{"formula": "Ta2BP", "sg": "P63/mmc", "xc": "PET-OMAD-S (machine-learned potential)", "bulk modulus K [GPa]": 216}
{"formula": "NbMoS2Se2", "sg": "P-1", "case": "neutral Se-on-S antisite (next to 2 Mo and 1 Nb), 24-atom cell, from the pure elements", "xc": "optB88-vdW", "remark": "doubtful: it includes the strain energy of another functional's geometry", "formation energy [eV]": 0.70}
{"formula": "ScTaAl4", "sg": "#216", "xc": "OFR2", "DOS within ~0.4 eV of E_F [states/eV per atom]": 0.295}
{"formula": "YHfNi2Al4", "sg": "Amm2", "xc": "OFR2", "DOS within ~0.2 eV of E_F [states/eV per atom]": 0.280}
{"formula": "Ti4Fe3Pd", "sg": "#123", "case": "neutral vacant Fe site (site 2 of 3), pure-element reservoirs, 32-atom supercell", "xc": "MACE-MPA-0 (machine-learned potential)", "formation energy [eV]": 1.63}
{"formula": "Ba3Al2Sn2", "sg": "Immm", "case": "(100) surface, 4.6 Å film", "xc": "PET-OMAD-S (machine-learned potential)", "γ_surf [J m-2]": 0.60}
{"formula": "Ru3Co2Ni", "sg": "P3m1", "xc": "PBEsol+DMFT", "calculated E_gap [eV]": 0.00}
{"formula": "Mg3Y3Zn2Al(10-10) surface", "sg": "#189", "case": "13.1 Å thick film", "xc": "r2SCAN+SOC", "E_vac − E_F [eV]": 3.16}
{"formula": "Pt3Cu2", "sg": "#83", "xc": "DFT-r2SCAN", "atomic volume [Å3/atom]": 13.9}
{"formula": "Cs2HOCl", "sg": "#11", "xc": "DFT-PBEsol", "remark": "without LO-TO splitting", "highest-frequency Γ mode without LO–TO splitting [cm⁻¹]": 3648}
{"formula": "In2Au2Sn", "sg": "P21/m", "case": "(010) surface, 4.7 Å film", "xc": "DFT (LDA)", "DOS within ~0.2 eV of E_F [states/eV per atom]": 0.672}
{"formula": "CaZnGe", "sg": "#194", "case": "neutral vacant Ge site, pure-element reservoirs, 24-atom supercell", "xc": "DFT (LDA)", "remark": "doubtful: it includes the strain energy of another functional's geometry", "formation energy [eV]": 2.94}
{"formula": "SrCa5Se6", "sg": "#12", "xc": "DFT-PBEsol", "min. optical phonon freq. at Γ (imag. as negative) [cm⁻¹]": 97.77}
{"formula": "ordered GaP0.25As0.75", "sg": "#6", "case": "Ge substitutional on As (site 5 of 6), sublattice concentration 1/12", "xc": "r2SCAN+rVV10+SOC", "remark": "doubtful: it includes the strain energy of another functional's geometry", "energy of substitution [eV]": 1.40}
{"formula": "SrRh2B2N", "sg": "I4/mmm", "xc": "v2-sregTM", "DOS within ~0.4 eV of E_F [states/eV per atom]": 0.281}
{"formula": "Nb3Pd", "sg": "#223", "case": "neutral H interstitial, supercell of 32 atoms", "xc": "HISS", "DOS within ~0.4 eV of E_F [states/eV per atom]": 0.774}
{"formula": "Cs2RuO2Cl4", "sg": "I4/mmm", "case": "(101) surface, 11.6 Å film", "xc": "MS-PBEl", "remark": "doubtful: it includes the strain energy of another functional's geometry", "γ_surf [J m-2]": 0.05}
{"formula": "BaSrCu2S2F2", "sg": "#99", "case": "neutral vacant S site (site 2 of 2), pure-element reservoirs, 32-atom supercell", "xc": "SevenNet-l3i5 (machine-learned potential)", "formation energy [eV]": 3.24}
{"formula": "BeZn4S5(11-20) surface", "sg": "#160", "case": "7.4 Å thick film", "xc": "GAM", "EA [eV]": 3.22}
{"formula": "CsPO3", "sg": "Pnma", "case": "neutral Cs vacancy, 40-atom cell", "xc": "DFT-r2SCAN", "net spin magnetization integrated over the cell [μB]": 1, "highest spin moment of any atom [μB]": 0.083}
{"formula": "MnP-type WP(010) surface", "sg": "#62", "case": "8.1 Å thick film", "xc": "rMS-RPBEl", "E_vac − E_F [eV]": 4.38}
{"formula": "Ca2PbBr6", "case": "neutral vacant Ca site in a sheet, supercell of 27 atoms", "xc": "DFT-PBEsol", "EA [eV]": 6.54}
{"formula": "SrCa5S6", "sg": "#12", "case": "Sb substitutional on S (site 1 of 2), sublattice concentration 1/18", "xc": "DFT-PBEsol", "net spin magnetization integrated over the cell [μB]": 1, "highest spin moment of any atom [μB]": 0.399}
{"formula": "KInW2O8", "sg": "#164", "case": "neutral H interstitial, pure-element reservoirs, 36-atom supercell", "xc": "DFT-HSE06", "formation energy [eV]": 1.44}
{"formula": "Ta4NiAl", "sg": "P4/mcc", "case": "neutral Ta vacancy, 24-atom cell, from the pure elements", "xc": "DFT-HSE06", "remark": "doubtful: it includes the strain energy of another functional's geometry", "formation energy [eV]": 3.98}
{"formula": "SrAgIn2", "sg": "#63", "case": "neutral antisite In on the Ag sublattice, supercell of 32 atoms", "xc": "EV93", "DOS within ~0.4 eV of E_F [states/eV per atom]": 0.383}
{"formula": "Au4In3Sn3Sb2", "sg": "#8", "case": "neutral antisite Sn on the Au sublattice (next to 5 In and 3 Sb), pure-element reservoirs, 36-atom supercell", "xc": "PET-OMAD-S (machine-learned potential)", "formation energy [eV]": 0.95}
{"formula": "NbNi4P2", "sg": "P42/mnm", "xc": "DFT-HSE06", "DOS within ~0.4 eV of E_F [states/eV per atom]": 0.439}
{"formula": "Ti2TaWCo8Ni4", "sg": "#42", "xc": "DFT-r2SCAN", "DOS within ~0.4 eV of E_F [states/eV per atom]": 0.506, "near-E_F spin polarization [%]": -66.37, "highest spin moment of any atom [μB]": 0.939}
{"formula": "Pt5Ni(10-10) surface", "sg": "#189", "case": "4.1 Å thick film", "xc": "HISS", "remark": "doubtful", "E_vac − E_F [eV]": 4.98}
{"formula": "IrSnTe4", "sg": "#12", "xc": "DFT-PBEsol", "shortest nearest-neighbor distance [angstrom]": 2.651}
{"formula": "MgCd3Zn2O6", "sg": "#146", "xc": "r2SCAN+D4", "calculated largest eigenvalue gap in the neighborhood of the Fermi level [eV]": 0.769, "calculated energy gap between occupied and unoccupied states [eV]": 0.769}